According to HSEsol, Cs16Ag7Bi8RhCl48 (space group Fm-3m, No. 225) has an enthalpy of formation of -1.45 eV atom⁻¹.